compound	symmetry	case	theory	remark	result
Li-Mg compound Li₃Mg₅	Im-3m	-	PW91	doubtful: it includes the strain energy of another functional's geometry	alloy formation energy referenced to the Im-3m phases of lithium and magnesium -70.56 meV per atom
2H-MoS₂	P6₃/mmc	As at the S position, (0001)-oriented, in-plane biaxial strain of +1.5%, 1 of 16 sites doped	PET-OMat-S+D3(BJ) (machine-learned potential)	-	substitution energy 1.64 eV
ordered Sn₁.₅Ge₁.₅N₄	R3	C at the N position (next to 3 Ge), on 1 of 16 sublattice sites	DFT (PBEsol)	-	a-axis lattice constant 10.15 Å; unit cell dimension c 6.200 Å; avg. dopant–NN distance (3 neighbors) 1.996 Å; relative variation of the volume per atom 1.170 %
Sr-Pt-In compound SrPtIn₂	Cmcm	(001) facet, 16.0 Å thick film	DFT (PBEsol)	doubtful	DOS near EF (about ±0.2 eV) 0.542 states/eV per atom
Pt3PdBi7Sb	R3	-	MACE-MPA-0 (machine-learned potential)	-	arithmetic mean of the Voigt and Reuss shear moduli 25.79 GPa; Young's modulus (Voigt–Reuss–Hill average) 69.90 GPa; maximum phonon frequency at Γ (simulation cell) 147.9 1/cm; energy of mixing ΔE_mix (reference states: Pt₃PdBi₈ and Pt₃PdSb₈, both in space group R-3) 0.318 meV per atom; Poisson's ratio (Voigt–Reuss–Hill average) 0.355; speed of sound (longitudinal, polycrystalline) 3.088 km/s
hexagonal LiZnSb	P63mc	(10-10) surface, 11.6 Å film	DFT (PBE)	-	γ_surf 0.70 J m⁻²
Janus SnSSe	P3m1	two-dimensional (2D) nanosheet, 4-layer stack	HSE06@PBE	-	calculated smallest valence-to-conduction band gap at the same k-point 1.486 eV
L12 Pd3Pt	Pm-3m	neutral Pt-on-Pd antisite, 32-atom cell, Pd-rich	PET-OMat-S (machine-learned potential)	-	defect formation energy 0.09 eV